Computed values

* SiBr3Cl on (010)-oriented ScSi with a mixed Sc/Si terminating layer (crystal axes chosen so that c < a < b): rev-vdW-DF2 ΔZPVE on adsorption -0.03 eV, net adsorbate charge (Bader partitioning of the electron density) -1.60 e, work function change upon adsorption at one adsorbate per 1.16 nm² 1.37 eV, highest-frequency harmonic mode of the adsorbate 356 cm⁻¹
* CH2CHCHCCH2 on η2-CuAl(001), Al/Cu termination, axes chosen so that b < c < a: rev-vdW-DF2 ΔZPVE on adsorption 0.03 eV, net adsorbate charge (Bader partitioning of the electron density) -1.84 e, work function change upon adsorption at one adsorbate per 1.23 nm² -0.16 eV, highest-frequency harmonic mode of the adsorbate 3036 cm⁻¹
* AlH2Cl on Al-terminated D0₂₃-ZrAl3(110): rev-vdW-DF2 ΔZPVE on adsorption 0.06 eV, net adsorbate charge (Bader partitioning of the electron density) -1.19 e, work function change upon adsorption at one adsorbate per 1.47 nm² 0.41 eV, highest-frequency harmonic mode of the adsorbate 1313 cm⁻¹
* Al(N(CH3)2)2(acac) adsorbed on Al-terminated NiAl(100), acac: acetylacetonate: rev-vdW-DF2 ΔZPVE on adsorption 0 eV, net adsorbate charge (Bader partitioning of the electron density) -2.09 e, work function change upon adsorption at one adsorbate per 1.49 nm² -0.53 eV, highest-frequency harmonic mode of the adsorbate 3055 cm⁻¹
* BH3 adsorbed on Pt(111): rev-vdW-DF2 ΔZPVE on adsorption -0.02 eV, net adsorbate charge (Bader partitioning of the electron density) 0.18 e, work function change upon adsorption at one adsorbate per 1.29 nm² -0.27 eV, highest-frequency harmonic mode of the adsorbate 1781 cm⁻¹
* AlH2(Me-amd) adsorbed on Al-terminated Ni2Al3(10-11), Me-amd: N,N'-dimethylacetamidinate: rev-vdW-DF2 ΔZPVE on adsorption 0.03 eV, work function change upon adsorption at one adsorbate per 1.21 nm² -0.14 eV, highest-frequency harmonic mode of the adsorbate 3012 cm⁻¹